Simulation summary

When a (010)-oriented surface of Au2Ag7Ga2 (space group C2/m, no. 12) (12.0 Å film) is calculated with HSE06 hybrid DFT, the work function is 4.33 eV.

When the (010) surface of CrGa2Sb2 (space group Ibam) (5.8 Å film) is calculated with TASK (remark: doubtful), the spin polarisation near the Fermi level is 32.01 %.

When Sn5SiGe6 (space group P1, no. 1) is calculated with r2SCAN meta-GGA, the density of states within about 0.4 eV of the Fermi level is 0.077 states/eV per atom.

When a neutral Ta-on-Nb antisite in TiTa2NbC4 (space group P4/mmm, no. 123) (32-atom cell) is calculated with r2SCAN meta-GGA, the density of states within about 0.4 eV of the Fermi level is 0.305 states/eV per atom.

We ran GGA-PBEsol on Ta4Al5 (space group I4/mmm, no. 139) and found that its elastic constant C33 is 251.3 GPa, its elastic constant C44 is 92.10 GPa, its Poisson's ratio (Hill average) is 0.269, its longitudinal speed of sound in a polycrystal is 5.247 km/s, its transverse speed of sound in a polycrystal is 2.950 km/s and its elastic Debye temperature is 386.5 K.

When a neutral Zr monovacancy (next to 3 C and 3 N) in Zr7C2N5 (space group P-1, no. 2) (28-atom cell) is calculated with HSE06 hybrid DFT, the density of states within about 0.4 eV of the Fermi level is 0.186 states/eV per atom.

When a (001)-oriented surface of alpha-UB2C (4.1 Å film) is calculated with r2SCAN meta-GGA, the surface energy is 3.10 J/m2.

We ran r2SCAN meta-GGA on a (110)-oriented surface of K3Sb2 (space group C2/c, no. 15) (12.9 Å film) and found that its mean distance to the nearest neighbour is 3.242 Å, its distance between the film's outermost nuclei is 10.88 Å and its shortest distance between two atoms is 2.764 Å.

When Sc-site Y in ScInGaN3 (space group Cc, no. 9) (1 in 6) is calculated with PBE0-1/3, the theoretical widest gap near the Fermi level is 4.536 eV and the theoretical gap between filled and empty levels is 4.536 eV.

When a neutral O monovacancy (site 2 of 3) in K2TaNbO6 (space group Imm2, no. 44) (30-atom cell, from the pure elements) is calculated with TM (remark: doubtful: it includes the strain energy of another functional's geometry), the defect formation energy is 6.02 eV.

We ran DFT-LDA on Ni-site Cu in ScNi6Si6 (space group P-31m, no. 162) (1 in 18) and found that its density of states within about 0.4 eV of the Fermi level is 0.497 states/eV per atom.

When a neutral N interstitial in Ta3Ni (space group Pm-3n) (32-atom cell, Ni-rich) is calculated with r2SCAN meta-GGA, the defect formation energy is -0.61 eV.

When a (10-10) film of TiPdIn (about 8 Å thick, with Ga for the outermost In) is calculated with GGA-PBEsol, the work function is 4.91 eV.

We ran r²SCAN+D3(BJ) on Cd-site Sb (site 3 of 3) in MgCd6Te7 (space group Cm, no. 8) (1 in 12) (remark: doubtful: it includes the strain energy of another functional's geometry) and found that its substitution energy is 2.44 eV.

When Mg4Hf2Ti2P3N5 (space group P1, no. 1) is calculated with r2SCAN meta-GGA, the mean distance from P to its 6 nearest neighbours is 2.549 Å.

When Rh3Ni5 (space group Cmmm, no. 65) is calculated with SevenNet-l3i5 (machine-learned potential), the energy of formation is 0.05 eV/atom.

When the (100) surface of LaIrRhAs2 (space group P4/nmm) (8.6 Å film) is calculated with r²SCAN+D3(BJ)-ATM+SOC (remark: doubtful: it includes the strain energy of another functional's geometry), the surface energy is 1.25 J/m2.

When ZrV2Te6 (space group C2/m) is calculated with rVV10 (remark: without LO-TO splitting), the top optical phonon is 230 cm-1.

When a neutral S monovacancy in KMgAgS2 (space group P2/c, no. 13) (40-atom cell, from the pure elements) is calculated with r2SCAN meta-GGA, the defect formation energy is 3.07 eV.

When Tl substituting for Al in AuAl (space group Pnma) (12.5% Tl) is calculated with HSEsol, the density of states within about 0.4 eV of the Fermi level is 0.184 states/eV per atom.

We ran GGA-PBEsol on Ti2Ru (space group Fmmm, no. 69) and found that its volume is 14.8 Å³/atom.

When a (110)-oriented surface of MgLa3Al2 (space group P4/mmm, no. 123) (10.6 Å film) is calculated with WC, the density of states within about 0.2 eV of the Fermi level is 0.982 states/eV per atom.

We ran HSE06 hybrid DFT on Al-site Ge (site 4 of 6) in Co7Al12 (space group P-1, no. 2) (1 in 24) and found that its density of states within about 0.4 eV of the Fermi level is 0.232 states/eV per atom.

When Sc8Se3S3 (space group C2/m, no. 12) is calculated with DFT-LDA, the density of states within about 0.4 eV of the Fermi level is 0.591 states/eV per atom.